Relaxed structures from a DFT study of interstitial O near the interface of amorphous Al2O3 on amorphous InGaZn4O7

They can include metastable forms and reference structures, such as a clean host or a free molecule. Learned potentials proposed many of the starting structures, and made any amorphous part.

A periodic cell (Al52Ga11In11O156Zn44, charge +1, net moment 1 μB), relaxed in r2SCAN:
274
Lattice="11 0 0 0 11 0 0 0 25.5228" pbc="T T T"
O 2.176 0.318 0.009
Zn 3.568 4.394 0.047
Al 3.618 1.349 0.055
Zn 0.55 1.33 0.176
O 5.514 3.888 0.168
O 8.557 7.754 0.177
Al 10.676 4.582 0.349
Zn 2.268 6.946 0.337
Zn 10.517 7.906 0.429
Zn 5.091 8.642 0.381
Ga 6.646 0.504 0.515
O 7.003 9.733 0.582
In 7.557 5.825 0.656
O 3.208 8.834 0.782
Zn 8.616 2.317 1.411
O 2.988 5.605 1.441
O 6.011 7.205 1.442
O 3.96 1.86 1.716
O 10.425 1.569 1.819
O 6.877 1.371 2.122
O 7.761 4 2.054
O 10.843 4.475 2.144
O 0.866 7.61 2.097
In 7.744 8.462 2.121
In 5.707 3.2 2.256
Zn 4.451 6.534 2.379
Zn 1.345 5.709 2.565
O 8.706 6.621 2.588
Zn 2.36 8.892 2.598
Zn 10.695 10.902 2.75
O 9.539 9.371 2.957
O 1.671 10.681 3.035
Ga 3.06 0.954 3.062
Zn 0.334 2.774 3.161
O 4.848 4.873 3.296
Zn 10.466 7.676 3.506
In 8.954 4.818 3.624
O 3.795 7.928 3.624
O 6.958 9.617 3.646
O 2.155 2.419 3.824
Zn 6.303 0.655 3.864
O 4.393 10.985 3.875
O 5.509 2.535 4.361
O 1.94 5.466 4.44
Zn 5.279 8.977 4.418
Ga 8.65 10.036 4.597
O 10.202 3.369 4.707
In 3.427 3.846 4.651
O 10.288 0.186 4.771
Zn 5.756 5.72 4.776
O 0.914 8.403 4.852
O 9.95 6.328 5.05
Zn 2.581 7.303 5.041
Zn 1.056 10.359 5.063
O 7.575 5.012 5.261
O 7.684 0.469 5.354
O 6.346 7.365 5.498
In 0.374 4.827 5.745
Zn 4.27 0.441 5.765
O 8.891 8.67 5.824
Zn 9.438 1.592 5.897
Ga 8.125 6.868 5.877
O 4.643 4.679 6.078
O 2.394 0.19 6.202
In 6.455 3.245 6.152
O 5.167 9.732 6.241
In 10.745 7.964 6.575
O 1.822 3.572 6.658
O 3.217 7.743 6.815
Zn 6.696 10.824 6.917
O 5.385 1.469 7.014
Zn 1.505 1.647 7.009
O 8.213 2.497 7.135
Zn 5.235 8.024 7.098
O 0.566 6.166 7.422
Zn 2.699 9.58 7.447
O 10.696 1.477 7.608
O 0.721 9.407 7.632
O 8.709 6.882 7.715
Zn 4.682 5.116 7.965
O 6.261 4.062 8.18
Zn 2.316 6.793 8.22
Zn 4.224 1.295 8.546
Zn 9.716 2.901 8.523
Ga 1.973 3.849 8.514
O 5.617 6.785 8.491
O 6.942 9.897 8.59
Zn 0.036 10.859 8.667
Zn 7.006 2.365 8.752
Zn 7.325 5.634 8.787
O 2.532 2.128 8.891
Zn 10.264 5.732 8.943
O 3.765 10.376 8.888
O 3.122 5.139 9.109
In 8.39 8.503 9.095
O 8.8 4.491 9.345
O 0.4 4.025 9.419
O 2.381 7.741 9.842
O 9.523 10.123 9.784
Zn 5.511 10.241 9.823
O 5.691 1.469 9.894
O 8.555 2.072 10.067
O 10.439 7.162 10.239
O 1.131 0.007 10.295
O 7.55 7.129 10.407
Zn 5.556 7.228 10.369
In 2.798 9.638 10.684
Ga 8.653 0.432 10.794
In 2.147 1.727 10.994
Ga 1.089 7.266 11.033
Ga 8.426 3.723 11.108
O 4.735 8.792 11.148
Zn 3.47 5.139 11.217
O 6.608 3.964 11.334
Ga 5.413 2.539 11.362
Zn 0.422 4.416 11.383
O 3.699 3.217 11.471
Zn 10.81 9.994 11.476
Zn 8.988 6.951 11.725
O 7.362 10.354 11.718
O 3.473 0.317 11.809
O 9.62 4.965 11.847
O 6.022 10.573 11.782
O 4.95 6.171 11.941
O 1.716 5.787 12.039
O 1.239 8.808 12.035
O 9.755 0.428 12.242
O 0.718 2.683 12.172
O 9.531 8.623 12.658
Zn 6.471 5.332 12.788
O 8.447 2.656 12.856
Zn 4.776 7.888 12.976
O 5.635 1.728 13.129
Ga 10.184 2.033 13.168
Al 4.169 0.531 13.392
Zn 8.091 9.542 13.4
O 8.015 6.261 13.604
Zn 0.146 8.543 13.713
Zn 9.679 5.305 13.807
O 3.041 7.543 13.878
Al 2.048 6.071 14.032
Ga 7.134 2.483 14.128
Zn 4.335 3.255 14.08
O 6.37 8.338 14.127
Zn 1.606 2.668 14.158
O 2.744 4.421 14.224
O 0.254 6.644 14.245
O 3.221 1.644 14.277
O 4.263 9.984 14.325
O 0.227 1.243 14.407
O 10.48 3.714 14.403
O 6.209 4.12 14.353
O 7.237 10.663 14.664
O 1.286 9.641 14.845
Al 7.558 7.292 14.997
Al 2.903 8.929 14.956
Al 5.804 9.77 15.279
Al 0.391 0.005 15.56
O 7.813 1.926 15.77
O 9.029 7.859 15.82
O 9.727 10.433 15.95
Al 8.157 0.229 16.024
O 4.356 5.694 16.017
O 1.861 6.011 15.997
Al 10.749 3.764 16.119
Al 5.903 4.784 16.082
Al 0.229 6.696 16.077
O 4.599 3.244 16.151
Al 2.978 4.432 16.154
O 1.492 3.258 16.251
O 6.822 6.375 16.263
O 5.335 0.166 16.562
O 10.112 5.424 16.59
O 3.207 8.422 16.602
O 6.376 8.909 16.724
O 7.401 4.166 17.002
Al 9.736 8.969 16.968
O 0.908 0.541 17.07
Al 4.84 1.786 17.114
O 0.341 8.196 17.057
O 9.85 2.86 17.261
Al 3.516 6.491 17.416
Al 1.618 2.006 17.539
Al 7.958 2.549 17.558
Al 8.551 5.383 17.556
O 7.743 0.044 17.747
Al 6.423 7.472 17.825
Al 1.935 8.662 17.837
O 3.286 1.543 17.943
O 3.076 4.72 17.938
Al 6.085 10.257 17.997
O 6.163 2.344 18.212
O 5.025 6.561 18.449
O 7.792 6.617 18.586
O 2.416 7.196 18.627
O 9.482 9.437 18.668
O 2.224 10.045 18.846
O 1.093 2.945 18.932
O 8.78 1.918 19.126
Al 10.2 3.08 19.122
O 9.177 4.586 19.102
O 5.985 8.831 19.098
O 5.091 0.146 19.334
Al 8.949 0.153 19.263
Al 3.33 0.356 19.262
Al 2.51 4.186 19.496
Al 5.74 3.099 19.732
O 3.939 3.102 20.114
O 6.455 4.694 20.062
O 1.132 5.298 20.073
Al 5.189 5.931 20.092
O 0.728 8.417 20.145
Al 10 8.505 20.067
Al 8.186 5.627 20.167
O 10.674 0.261 20.27
Al 2.017 6.964 20.338
Al 1.182 10.149 20.428
O 9.352 6.989 20.482
O 3.565 5.578 20.645
Al 5.035 8.646 20.583
O 7.754 10.806 20.566
O 2.445 0.431 20.8
Al 6.104 0.347 20.875
O 10.531 3.038 20.959
O 3.303 8.339 20.983
O 5.908 2.072 21.161
O 5.849 7.159 21.201
Al 0.566 4.375 21.434
Al 10.742 1.435 21.683
O 9.52 9.191 21.651
O 5.289 9.99 21.672
Al 4.258 2.631 21.857
O 8.36 5.554 22.037
O 2.179 3.767 22.059
O 1.823 6.642 22.148
Al 9.026 7.302 22.2
Al 8.402 10.485 22.237
O 0.95 10.07 22.367
O 9.231 1.13 22.531
Al 3.28 5.34 22.517
Al 2.349 0.321 22.592
O 3.959 1.152 22.788
O 4.708 4.087 22.822
Al 2.965 8.076 22.755
O 6.834 0.322 23.006
O 1.064 1.614 22.956
O 10.78 4.825 22.974
O 7.627 7.944 23.012
Al 5.967 7.223 23.091
O 4.202 6.835 23.172
Al 8.951 4.583 23.345
O 10.427 7.5 23.296
O 7.548 3.382 23.402
Al 10.614 9.317 23.382
Al 5.066 10.569 23.398
O 3.253 9.85 23.501
Al 7.895 1.663 23.554
Al 0.807 6.36 23.664
Al 1.643 3.267 23.784
O 8.963 9.951 23.905
Al 6.037 4.219 24
O 2.277 5.098 24.104
O 5.751 8.87 24.101
O 6.525 5.885 24.218
O 1.925 7.874 24.23
Al 7.698 8.893 24.559
O 3.015 2.738 24.776
Al 2.118 9.573 25.02
O 5.046 0.413 25.098
O 0.388 3.165 25.11
O 9.068 4.738 25.13
O 0.293 9.552 25.101
O 8.018 1.479 25.281
O 0.342 6.149 25.44

A periodic cell (Al52Ga11In11O156Zn44, charge +1, net moment 1 μB), relaxed in r2SCAN:
274
Lattice="11 0 0 0 11 0 0 0 25.5228" pbc="T T T"
O 2.189 0.32 0.028
Al 3.629 1.357 0.039
Zn 3.577 4.383 0.046
Zn 0.556 1.324 0.199
O 5.525 3.89 0.171
O 8.57 7.763 0.204
Al 10.69 4.584 0.346
Zn 2.312 6.924 0.304
Zn 10.537 7.902 0.413
Zn 5.099 8.652 0.388
Ga 6.657 0.511 0.515
In 7.566 5.832 0.649
O 7.017 9.74 0.609
O 3.213 8.826 0.789
Zn 8.618 2.333 1.415
O 3.001 5.598 1.447
O 6.027 7.209 1.45
O 3.955 1.898 1.696
O 10.418 1.569 1.843
O 6.88 1.376 2.127
O 7.758 4.013 2.059
O 10.85 4.485 2.14
O 0.85 7.617 2.094
In 7.743 8.463 2.154
In 5.705 3.21 2.267
Zn 4.466 6.529 2.379
Zn 1.35 5.724 2.558
O 8.73 6.627 2.616
Zn 2.342 8.892 2.599
Zn 10.636 10.913 2.803
Ga 3.037 0.97 3.011
O 1.641 10.696 3.017
O 9.511 9.358 3.071
Zn 0.33 2.804 3.164
O 4.882 4.897 3.332
Zn 10.467 7.657 3.497
In 8.927 4.826 3.644
O 3.782 7.913 3.617
O 6.948 9.564 3.723
Zn 6.305 0.628 3.845
O 2.153 2.433 3.809
O 4.379 10.991 3.801
O 5.484 2.518 4.365
O 1.923 5.484 4.445
Zn 5.219 8.985 4.427
In 3.418 3.866 4.644
O 10.198 3.418 4.708
Ga 8.63 10.001 4.715
O 10.265 0.174 4.829
Zn 5.756 5.772 4.84
O 0.962 8.423 4.826
Zn 1.079 10.388 5.029
O 9.918 6.406 5.124
Zn 2.634 7.295 5.084
O 7.569 5.005 5.295
O 7.635 0.454 5.382
O 6.391 7.389 5.621
Zn 4.219 0.54 5.666
In 0.367 4.85 5.766
Zn 9.412 1.569 5.954
Ga 8.148 6.832 5.977
O 4.634 4.686 6.076
O 8.896 8.742 6.109
O 2.381 0.21 6.183
In 6.426 3.228 6.165
O 4.955 9.743 6.199
In 10.855 8.007 6.558
O 1.814 3.584 6.653
O 3.267 7.667 6.864
Zn 6.517 10.854 6.874
O 5.302 1.485 6.997
Zn 1.507 1.657 7.005
O 8.187 2.491 7.159
Zn 5.336 8.125 7.236
O 0.537 6.183 7.447
Zn 2.859 9.588 7.401
O 10.697 1.467 7.595
O 0.863 9.342 7.715
O 8.595 6.799 7.841
Zn 4.614 5.104 7.956
O 6.178 3.999 8.191
Zn 2.276 6.808 8.264
O 6.641 9.679 8.38
Ga 1.949 3.82 8.52
Zn 4.22 1.191 8.589
Zn 9.717 2.865 8.567
O 5.591 6.726 8.589
Zn 0.1 10.85 8.636
In 8.387 8.699 8.726
Zn 7.001 2.349 8.802
Zn 7.214 5.527 8.833
O 2.529 2.102 8.88
O 3.837 10.306 8.938
Zn 10.207 5.729 8.965
O 3.078 5.11 9.125
O 0.351 3.987 9.394
O 8.745 4.479 9.365
O 9.494 10.176 9.633
O 5.689 1.394 9.916
O 2.642 7.647 9.944
O 8.573 2.055 10.069
Zn 5.701 10.238 10.125
O 10.596 7.088 10.278
Zn 4.907 7.333 10.262
O 1.144 10.988 10.283
O 7.244 7.89 10.451
O 7.615 6.597 10.688
In 2.821 9.685 10.715
Ga 8.569 0.388 10.824
In 2.13 1.718 10.988
Ga 8.418 3.665 11.14
Ga 1.241 7.233 11.072
O 6.593 3.886 11.348
Zn 3.481 5.041 11.297
O 4.715 8.929 11.311
Ga 5.416 2.443 11.401
Zn 0.42 4.404 11.367
Zn 10.76 9.942 11.386
O 7.146 10.476 11.413
O 3.712 3.155 11.488
O 3.479 0.368 11.843
Zn 9.271 6.932 11.807
O 9.627 4.915 11.857
O 4.91 6.178 11.905
O 1.226 8.811 12.004
O 1.737 5.728 12.067
O 9.809 0.429 12.158
O 0.731 2.685 12.169
O 9.45 8.68 12.613
Zn 6.481 5.365 12.709
O 8.469 2.636 12.877
Zn 4.767 7.861 12.998
Zn 7.752 9.577 13.01
O 5.64 1.64 13.147
Ga 10.203 1.977 13.133
Al 4.128 0.539 13.446
O 8.035 6.247 13.603
Zn 0.067 8.599 13.685
Zn 9.63 5.221 13.837
O 3.019 7.526 13.867
Al 2.01 6.064 14.038
Ga 7.122 2.454 14.116
Zn 4.34 3.26 14.093
O 6.379 8.327 14.097
Zn 1.597 2.682 14.163
O 2.751 4.423 14.225
O 0.213 6.675 14.185
O 3.218 1.661 14.349
O 6.205 4.115 14.309
O 4.254 9.976 14.338
O 0.243 1.222 14.389
O 10.531 3.698 14.407
O 7.243 10.637 14.602
O 1.273 9.622 14.832
Al 2.889 8.906 14.947
Al 7.604 7.315 14.974
Al 5.82 9.771 15.257
Al 0.397 10.995 15.554
O 7.814 1.905 15.754
O 9.099 7.816 15.829
O 9.738 10.423 15.949
Al 8.157 0.197 15.968
Al 5.908 4.793 16.049
O 4.352 5.714 16.008
O 1.789 5.998 15.953
Al 0.153 6.731 16.022
Al 10.773 3.775 16.127
Al 2.964 4.458 16.143
O 4.623 3.267 16.158
O 6.843 6.384 16.235
O 1.507 3.258 16.26
O 5.347 0.166 16.55
O 10.098 5.416 16.572
O 3.209 8.401 16.595
O 6.405 8.908 16.7
O 7.402 4.157 16.981
Al 9.752 8.973 16.973
O 0.923 0.535 17.061
Al 4.851 1.792 17.098
O 0.351 8.197 17.063
O 9.862 2.858 17.253
Al 3.545 6.507 17.424
Al 1.631 1.999 17.531
Al 7.966 2.532 17.531
Al 8.55 5.373 17.539
O 7.758 0.04 17.719
Al 6.443 7.469 17.804
Al 1.938 8.652 17.829
O 3.301 1.543 17.937
O 3.073 4.744 17.927
Al 6.103 10.258 17.976
O 6.175 2.334 18.207
O 5.051 6.559 18.446
O 7.803 6.612 18.574
O 2.44 7.203 18.634
O 9.486 9.436 18.672
O 2.231 10.039 18.837
O 1.105 2.943 18.928
O 8.787 1.914 19.114
Al 10.205 3.077 19.109
O 9.187 4.585 19.093
O 5.999 8.83 19.08
Al 8.951 0.151 19.244
Al 3.341 0.348 19.247
O 5.1 0.135 19.324
Al 2.515 4.188 19.478
Al 5.753 3.103 19.72
O 3.951 3.117 20.105
O 6.47 4.695 20.063
O 1.148 5.299 20.074
Al 5.208 5.935 20.093
Al 10.011 8.509 20.07
Al 8.2 5.628 20.156
O 0.738 8.414 20.151
O 10.686 0.257 20.267
Al 2.034 6.966 20.338
Al 1.196 10.147 20.42
O 9.352 6.997 20.481
O 3.583 5.591 20.648
Al 5.052 8.653 20.573
O 7.765 10.809 20.563
O 2.462 0.428 20.791
Al 6.112 0.349 20.854
O 10.539 3.037 20.951
O 3.32 8.349 20.984
O 5.913 2.071 21.151
O 5.866 7.168 21.202
Al 0.58 4.368 21.427
Al 10.751 1.434 21.673
O 9.529 9.192 21.658
O 5.312 9.993 21.67
Al 4.266 2.637 21.847
O 8.377 5.552 22.036
O 2.193 3.77 22.06
O 1.838 6.648 22.148
Al 9.033 7.301 22.202
Al 8.409 10.49 22.237
O 0.968 10.066 22.365
O 9.244 1.131 22.533
Al 3.295 5.345 22.514
Al 2.362 0.323 22.581
O 3.971 1.155 22.783
O 4.722 4.09 22.819
Al 2.977 8.085 22.751
O 1.074 1.614 22.946
O 6.848 0.327 23.018
O 10.8 4.815 22.975
O 7.643 7.937 23.03
Al 5.979 7.23 23.093
O 4.214 6.844 23.177
Al 8.967 4.58 23.342
O 10.437 7.499 23.299
O 7.561 3.383 23.407
Al 10.623 9.32 23.376
Al 5.083 10.578 23.393
O 3.268 9.858 23.506
Al 7.911 1.665 23.559
Al 0.819 6.361 23.657
Al 1.645 3.265 23.777
O 8.972 9.953 23.91
Al 6.047 4.22 24
O 2.293 5.105 24.106
O 5.77 8.88 24.114
O 6.531 5.887 24.223
O 1.936 7.881 24.228
Al 7.711 8.897 24.573
O 3.023 2.739 24.757
Al 2.129 9.576 25.022
O 5.059 0.418 25.1
O 0.399 3.157 25.118
O 9.081 4.744 25.129
O 0.303 9.559 25.097
O 8.033 1.485 25.288
O 0.362 6.147 25.437

A periodic cell (Al52Ga11In11O156Zn44, charge +2), relaxed in r2SCAN:
274
Lattice="11 0 0 0 11 0 0 0 25.5228" pbc="T T T"
O 2.188 0.32 0.03
Al 3.627 1.355 0.052
Zn 3.584 4.389 0.052
Zn 0.559 1.336 0.162
O 5.529 3.899 0.165
O 8.567 7.758 0.189
Zn 2.323 6.912 0.278
Al 10.684 4.595 0.354
Zn 10.536 7.913 0.437
Zn 5.105 8.655 0.383
Ga 6.661 0.514 0.501
In 7.557 5.836 0.645
O 7.013 9.743 0.59
O 3.218 8.82 0.778
Zn 8.629 2.34 1.392
O 3.003 5.609 1.448
O 6.026 7.215 1.45
O 3.975 1.879 1.713
O 10.437 1.591 1.817
O 6.885 1.392 2.107
O 7.775 4.021 2.053
O 0.864 7.626 2.122
In 7.755 8.472 2.126
In 5.723 3.217 2.245
O 10.85 4.49 2.155
Zn 4.46 6.551 2.377
Zn 1.355 5.735 2.557
O 8.729 6.651 2.63
Zn 2.371 8.886 2.581
Zn 10.704 10.918 2.723
Ga 3.073 0.97 3.045
O 9.554 9.391 2.963
O 1.689 10.688 3.017
Zn 0.35 2.789 3.161
O 4.876 4.892 3.293
Zn 10.472 7.687 3.518
In 8.976 4.829 3.619
O 3.806 7.938 3.639
O 6.973 9.62 3.665
Zn 6.31 0.659 3.823
O 2.169 2.422 3.837
O 4.399 10.996 3.875
O 5.495 2.545 4.369
O 1.958 5.481 4.441
Zn 5.283 8.998 4.413
In 3.454 3.865 4.63
Ga 8.691 10.053 4.59
O 10.223 3.387 4.723
O 10.324 0.21 4.767
Zn 5.784 5.746 4.765
O 0.942 8.436 4.889
Zn 1.098 10.393 4.997
O 9.975 6.355 5.08
Zn 2.597 7.311 5.056
O 7.725 0.527 5.276
O 7.595 5.025 5.259
O 6.375 7.381 5.516
Zn 4.273 0.468 5.753
In 0.398 4.858 5.755
Zn 9.455 1.641 5.859
Ga 8.161 6.884 5.874
O 8.92 8.704 5.856
In 6.461 3.274 6.14
O 4.653 4.714 6.074
O 2.392 0.197 6.22
O 5.174 9.759 6.254
In 10.784 7.994 6.599
O 1.821 3.576 6.67
O 3.231 7.753 6.844
Zn 6.753 10.856 6.796
O 5.387 1.48 7.028
Zn 1.475 1.665 6.985
O 8.204 2.495 7.126
Zn 5.248 8.026 7.077
Zn 2.709 9.596 7.415
O 0.607 6.189 7.453
O 10.685 1.449 7.613
O 8.724 6.859 7.721
O 0.772 9.322 7.808
Zn 4.684 5.178 7.954
O 6.248 4.09 8.179
Zn 2.325 6.87 8.299
Zn 4.178 1.429 8.506
Zn 9.715 2.858 8.536
Ga 1.964 3.881 8.514
O 5.621 6.844 8.528
O 7.08 9.955 8.47
Zn 7.015 2.407 8.748
Zn 0.024 10.854 8.687
Zn 7.354 5.619 8.774
O 2.499 2.151 8.924
O 3.739 10.403 8.913
Zn 10.277 5.71 8.954
O 3.126 5.16 9.114
In 8.411 8.481 9.081
O 8.807 4.433 9.349
O 0.398 4.022 9.427
Zn 5.568 10.458 9.425
O 9.512 10.096 9.809
O 5.681 1.47 9.887
O 2.596 7.722 9.999
O 8.503 2.001 10.089
O 10.524 7.13 10.251
O 1.07 0.049 10.351
O 7.62 7.062 10.376
Zn 5.66 7.216 10.41
In 2.743 9.702 10.678
Ga 8.482 0.324 10.766
In 2.124 1.757 11.03
Ga 8.414 3.688 11.111
Ga 1.154 7.269 11.071
Zn 3.47 5.15 11.202
O 6.586 3.949 11.32
Ga 5.399 2.52 11.384
Zn 0.397 4.419 11.39
O 5.045 8.886 11.417
O 3.696 3.222 11.483
O 7.214 9.946 11.459
Zn 10.743 10.007 11.502
O 5.768 10.16 11.506
Zn 9.029 6.934 11.735
O 3.462 0.302 11.802
O 9.593 4.951 11.849
O 4.963 6.205 11.924
O 1.72 5.761 12.05
O 1.226 8.843 12.03
O 0.612 2.65 12.136
O 9.48 0.321 12.317
O 9.521 8.605 12.657
Zn 6.498 5.299 12.781
O 8.414 2.683 12.868
O 5.655 1.614 13.082
Ga 10.113 1.981 13.159
Zn 4.804 7.67 13.231
Zn 8.17 9.743 13.29
Al 4.141 0.516 13.402
O 8.009 6.241 13.612
Zn 0.129 8.522 13.715
Zn 9.653 5.239 13.817
O 2.994 7.521 13.888
Ga 7.09 2.443 14.126
Zn 4.293 3.263 14.094
Al 1.991 6.046 14.058
O 3.184 1.667 14.217
Zn 1.534 2.657 14.177
O 2.701 4.408 14.228
O 0.209 6.62 14.216
O 6.336 8.297 14.209
O 0.216 1.141 14.302
O 6.157 4.086 14.328
O 4.247 9.98 14.34
O 10.476 3.651 14.416
O 7.219 10.653 14.629
O 1.265 9.608 14.851
Al 7.593 7.291 15.008
Al 2.884 8.92 14.968
Al 5.805 9.75 15.292
Al 0.361 10.977 15.541
O 7.795 1.91 15.753
O 9.1 7.801 15.826
O 9.695 10.407 15.933
Al 8.128 0.212 16.018
O 4.336 5.695 15.996
O 1.793 5.998 15.983
Al 10.725 3.749 16.141
Al 5.886 4.773 16.084
Al 0.147 6.706 16.062
O 4.578 3.236 16.152
Al 2.936 4.438 16.155
O 1.471 3.238 16.25
O 6.84 6.36 16.267
O 5.341 0.158 16.564
O 10.072 5.394 16.576
O 3.212 8.406 16.605
O 6.464 8.932 16.74
O 0.885 0.541 17.034
O 7.379 4.138 16.994
Al 9.736 8.962 16.982
Al 4.829 1.781 17.124
O 0.34 8.191 17.071
O 9.831 2.822 17.268
Al 3.528 6.492 17.426
Al 1.601 1.989 17.543
Al 8.513 5.373 17.547
Al 7.941 2.518 17.571
O 7.746 0.095 17.753
Al 6.432 7.481 17.835
Al 1.931 8.652 17.848
O 3.272 1.53 17.939
O 3.064 4.727 17.929
Al 6.1 10.272 18.015
O 6.146 2.341 18.219
O 5.04 6.544 18.437
O 7.792 6.621 18.591
O 2.431 7.195 18.635
O 9.464 9.445 18.67
O 2.217 10.053 18.836
O 1.082 2.944 18.927
Al 10.187 3.083 19.132
O 9.17 4.587 19.091
O 5.957 8.831 19.09
O 8.762 1.933 19.163
O 5.094 0.154 19.342
Al 8.952 0.168 19.28
Al 3.332 0.352 19.267
Al 2.503 4.186 19.489
Al 5.736 3.106 19.739
O 3.932 3.11 20.111
O 6.458 4.698 20.066
O 1.136 5.296 20.074
Al 5.195 5.936 20.095
O 0.728 8.42 20.133
Al 9.998 8.509 20.065
Al 8.194 5.628 20.168
O 10.675 0.268 20.267
Al 2.02 6.963 20.342
Al 1.182 10.15 20.428
O 9.357 6.991 20.482
O 3.57 5.589 20.647
Al 5.025 8.656 20.588
O 7.746 10.8 20.568
O 2.443 0.433 20.801
Al 6.104 0.359 20.893
O 10.537 3.045 20.966
O 3.293 8.352 20.984
O 5.899 2.083 21.17
O 5.847 7.171 21.201
Al 0.574 4.38 21.441
Al 10.745 1.44 21.686
O 9.523 9.194 21.65
O 5.283 9.997 21.677
Al 4.245 2.643 21.86
O 8.367 5.559 22.039
O 2.187 3.773 22.071
O 1.822 6.645 22.15
Al 9.028 7.308 22.2
Al 8.402 10.484 22.238
O 0.952 10.071 22.367
O 9.232 1.13 22.524
Al 3.286 5.353 22.521
Al 2.35 0.325 22.593
O 3.955 1.161 22.793
O 4.71 4.099 22.823
Al 2.96 8.09 22.753
O 6.832 0.332 23.001
O 1.064 1.618 22.965
O 10.79 4.831 22.982
O 7.63 7.951 23.014
Al 5.968 7.238 23.09
O 4.2 6.854 23.176
Al 8.96 4.589 23.347
O 10.424 7.507 23.303
O 7.556 3.392 23.402
Al 10.616 9.324 23.387
Al 5.066 10.576 23.401
Al 7.899 1.672 23.544
O 3.253 9.859 23.508
Al 0.801 6.369 23.663
Al 1.647 3.276 23.79
O 8.966 9.957 23.908
Al 6.044 4.23 23.992
O 2.29 5.115 24.116
O 5.76 8.882 24.106
O 6.524 5.897 24.218
O 1.917 7.888 24.225
Al 7.706 8.896 24.563
O 3.018 2.744 24.78
Al 2.122 9.578 25.027
O 5.054 0.419 25.1
O 0.395 3.177 25.118
O 9.076 4.748 25.134
O 0.296 9.566 25.108
O 8.033 1.487 25.271
O 0.356 6.159 25.45
